With PBEsol, we obtain for CaIrGaMg (R3m) (remark: without LO-TO splitting) a top zone-centre optical mode of 357 cm⁻¹.
Calculations on tetragonal La2Cr2O3S2 (I4/mmm, #139) with r2SCAN+SOC (remark: not the ground state) yield a calculated electronic band gap of 0.00 eV.
With PBEsol, we obtain for TiWN (Imma) a mean atomic volume of 11.8 Å³/atom.
With PET-MAD-S 1.6 (machine-learned potential), we obtain for trigonal VNb3C2P2 (P3m1, #156) a bulk modulus K of 215 GPa.